Simulation summary

At the r2SCAN+rVV10 level, Ca1 Er1 Ir2 in P4/mmm (partner: Cu(001)) shows a r2SCAN+rVV10 work of adhesion W$_{ad}$ with Cu(001) of 4.42 J/m².
According to DFT-r2SCAN, Bi2 Ca2 O7 in Imma has a magnetic moment of 0.00 μB per atom.
According to r2SCAN+rVV10 with HSE06 band edges, lead(II) oxide (100) on a triclinic HZO(110) [baddeleyite (110)] substrate has a valence band offset (PbO relative to HfZrO$_4$) of 0.631 eV and a conduction band offset (PbO relative to HfZrO$_4$) of -1.84 eV.
According to r2SCAN+rVV10, titanium dioxide (101) [I4$_1$/amd] on zirconium diselenide (0001) has a work of interfacial separation of 0.282 J/m², a d$_{min}$ (film–substrate) of 2.86 Å and an interface dipole potential step ΔV of 0.101 eV.
According to r2SCAN+rVV10, cubic cadmium selenide (110) on RbLuSe$_2$(10-14) has a work of interfacial separation of 0.538 J/m², a d$_{min}$ (film–substrate) of 2.70 Å and an interface dipole potential step ΔV of 1.23 eV.
At the r2SCAN+rVV10 level, SnF$_3$(100) on tetragonal barium titanate (100) shows a work of interfacial separation of 0.975 J/m², a d$_{min}$ (film–substrate) of 1.96 Å and an interface dipole potential step ΔV of 1.81 eV.
At the r2SCAN+rVV10 level, potassium magnesium fluoride (100) on gallium arsenide (100) shows a work of interfacial separation of 0.645 J/m², a d$_{min}$ (film–substrate) of 2.04 Å and an interface dipole potential step ΔV of -0.663 eV.
According to HSE06 + spin-orbit coupling, In0.375Ga0.625N/In0.0625Al0.8125Ga0.125N on Mg0.125Zn0.875O(0001) (remark: this method failed a lab check: barrier for holes) has a valence band offset (In$_{0.375}$Ga$_{0.625}$N relative to In$_{0.0625}$Al$_{0.8125}$Ga$_{0.125}$N) of 0.655 eV.
At the r2SCAN+rVV10 level, silver(100) on tetragonal lead titanate (100) shows a d$_{min}$ (film–substrate) of 2.42 Å and an interface dipole potential step ΔV of 0.638 eV.
At the r2SCAN+rVV10 with HSE06 band edges level, R-3m YOF(0001) on P-3m1 Sm2O2S(0001) (remark: 4f levels left out) shows a valence band offset (YOF relative to Sm$_2$O$_2$S) of -0.782 eV and a conduction band offset (YOF relative to Sm$_2$O$_2$S) of 1.94 eV.
At the r2SCAN+rVV10 level, aluminum(111) on cadmium chloride (0001) (remark: this method failed a lab check: work of separation) shows a work of interfacial separation of 0.230 J/m².
According to r2SCAN+rVV10 with HSE06 band edges, titanium dioxide (112) [I4$_1$/amd] on a strontium orthotitanate (001) substrate has a valence band offset (TiO$_2$ relative to Sr$_2$TiO$_4$) of -2.08 eV and a conduction band offset (TiO$_2$ relative to Sr$_2$TiO$_4$) of -2.02 eV.
According to r2SCAN+rVV10 with HSE06 band edges, sodium iodide (110) on a lead metaantimonate (10-11) substrate has a valence band offset (NaI relative to PbSb$_2$O$_6$) of 0.707 eV and a conduction band offset (NaI relative to PbSb$_2$O$_6$) of 1.96 eV.
At the r2SCAN+rVV10 with HSE06 band edges level, P42/mnm ZnF2(100) on I4/mmm PbF4(001) shows a valence band offset (ZnF$_2$ relative to PbF$_4$) of 0.473 eV and a conduction band offset (ZnF$_2$ relative to PbF$_4$) of 2.87 eV.
According to r2SCAN+rVV10, Fm-3m CaS(100) on F-43m SiGe(110), fit 2 has a work of interfacial separation of 0.548 J/m², a d$_{min}$ (film–substrate) of 2.37 Å and an interface dipole potential step ΔV of -2.13 eV.
At the r2SCAN+rVV10 with HSE06 band edges level, barium hexafluorogermanate (01-12) on a barium hexafluorostannate (01-12) substrate, lattice match 4 shows a valence band offset (BaGeF$_6$ relative to BaSnF$_6$) of 0.508 eV and a conduction band offset (BaGeF$_6$ relative to BaSnF$_6$) of 1.31 eV.